Calculated properties

According to GGA-PBEsol, the Va_Sc⁰ defect in Cu3ScSe3 (space group No. 148) (28-atom cell, μi = μi(pure element)) has a defect formation enthalpy ΔHf of 4.04 eV.